At the r2SCAN level, helium trapped by the silicon vacancy in Ti5Si3 (P63/mcm) (He adjacent to 2 Ti) shows a partial charge on helium from Bader analysis of -0.17 e and a He Bader volume of 5.8 Å3.